{"compound": "Ag2GeSSe2", "space_group": "Cmc21", "method": "DFT (r2SCAN)", "median of the optical transition energies [eV]": 4.130}
{"compound": "O6Si2SnZn", "space_group": "R3, #146", "system": "on the lattice of SnZnGe2O6", "method": "HSE06+BSE", "median of the optical transition energies [eV]": 7.484}
{"compound": "Al3BNP3", "space_group": "Cm", "system": "+2% biaxial strain in the (010) plane, other dimensions held", "method": "DFT (r2SCAN)", "median of the optical transition energies [eV]": 5.244, "strain energy per atom [meV per atom]": 10.71, "mean biaxial stress (tension positive) [GPa]": 5.345}
{"compound": "Cu3AgZn2Si2Te8", "space_group": "C2", "method": "DFT (PBEsol)", "median of the optical transition energies [eV]": 3.032}
{"compound": "AlBiSe", "space_group": "Pnma, #62", "system": "on the lattice of AlBiTe", "method": "mBEEF", "median of the optical transition energies [eV]": 3.942}
{"compound": "PbGe2SSe2", "space_group": "Imm2", "method": "DFT (r2SCAN)", "median of the optical transition energies [eV]": 2.826}
{"compound": "SrVSbO6", "space_group": "P1", "method": "hybrid DFT (HSE06)", "median of the optical transition energies [eV]": 8.000}
{"compound": "N9Sb", "space_group": "R-3, #148", "method": "MS1", "median of the optical transition energies [eV]": 5.942}
{"compound": "ordered Ti0.5Zr0.5O2", "space_group": "C2/m, #12", "system": "-3% uniaxial strain along [001]", "method": "DFT (r2SCAN)", "median of the optical transition energies [eV]": 7.382, "strain energy per atom [meV per atom]": 6.922, "uniaxial normal stress (compression negative) [GPa]": -5.242}
{"compound": "ordered Mo0.75W0.25O3", "space_group": "Cm, #8", "method": "SCAN+rVV10", "median of the optical transition energies [eV]": 5.942}
{"compound": "Li2Na2O2S2Ti", "space_group": "C2/m, #12", "system": "at 8 GPa", "method": "DFT (r2SCAN)", "median of the optical transition energies [eV]": 4.776}
{"compound": "Se3Zr", "space_group": "P21/m, #11", "system": "+3% biaxial strain in the (001) plane", "method": "LAK", "median of the optical transition energies [eV]": 4.634}